Simulation summary

| Formula | Space group | Theory | 4d orbital population per Ag atom (occupied states) | Silver 4d band centre (filled states only, valence band top at zero) [eV] | 3d orbital population per Cu atom (occupied states) | Copper 3d band centre (filled states only, valence band top at zero) [eV] | 2p orbital population per F atom (occupied states) | Fluorine 2p band centre (filled states only, valence band top at zero) [eV] |
|---|---|---|---|---|---|---|---|---|
| Ag5CuF8 | Cm, No. 8 | r2SCAN+U | 9.8 | -1.65 | 9.1 | -3.66 | 5.7 | -3.87 |